Within PW6B95-D3(BJ)//ωB97X-D3(BJ), the ligand redistribution InF3(g) + BBr3(g) → InBrF2(g) + BBr2F(g) (remark: not checked against measurements) is found to have an enthalpy change of the reaction at 298 K of -153.5 kJ/mol.

Within PW6B95-D3(BJ)//ωB97X-D3(BJ), the ligand redistribution SiH2Br2(g) + BH3(g) → SiH3Br(g) + BH2Br(g) (remark: not checked against measurements) is found to have an enthalpy change of the reaction at 298 K of -3.8 kJ/mol.

the gas-phase abstraction Ru(MeCp)2 + O → Ru(cyclo[C(CH2)CHCHCHCH])(MeCp) + OH was studied in ωB97M-V//ωB97X-D3(BJ) (remark: this method missed its lab check on transition metals' reaction enthalpies), where its enthalpy change of the reaction at 298 K equals -39.6 kJ/mol, its reaction Gibbs energy ΔrG at 100 °C and 1 bar equals -51.2 kJ/mol, its reaction Gibbs energy ΔrG at 200 °C and 1 bar equals -54.5 kJ/mol, its reaction Gibbs energy ΔrG at 300 °C and 1 bar equals -58.0 kJ/mol and its reaction Gibbs energy ΔrG at 400 °C and 1 bar equals -61.5 kJ/mol.

the gas-phase oxidative addition MoI4 + H2O → MoH(OH)I4 was studied in PBE0-D3(BJ)//ωB97X-D3(BJ) (remark: the same calculation in ωB97M-V missed its lab check on transition metals' reaction enthalpies), where its enthalpy change of the reaction at 298 K equals 101.3 kJ/mol.

Within PBE0-D3(BJ)//ωB97X-D3(BJ), RuCl4 + (CH3)2NNH2 → Ru(CH3N(CH3)NH)Cl3 + HCl (protonolysis, gas phase) (remark: the same calculation in ωB97M-V missed its lab check on transition metals' reaction enthalpies; a ground state's spin is unsure) is found to have an enthalpy change of the reaction at 298 K of -65.2 kJ/mol.

Within PW6B95-D3(BJ)//ωB97X-D3(BJ), the gas-phase protolysis Zr(NH2)2Cl2 + NH3 → Zr(NH2)3Cl + HCl (remark: the same calculation in ωB97M-V missed its lab check on transition metals' reaction enthalpies) is found to have an enthalpy change of the reaction at 298 K of 97.7 kJ/mol.

the gas-phase formation of SiCl2(NH2)2 and H2 from SiHCl2NH2 and NH3 by protonolysis was studied in PW6B95-D3(BJ)//ωB97X-D3(BJ), where its enthalpy change of the reaction at 298 K equals -66.9 kJ/mol.

Within PW6B95-D3(BJ)//ωB97X-D3(BJ), the gas-phase silylation Ru(C2H5)Cp(CO)2 + SiH2Cl2 → Ru(SiHCl2)Cp(CO)2 + C2H6 (remark: not checked against measurements) is found to have an enthalpy change of the reaction at 298 K of -158.4 kJ/mol.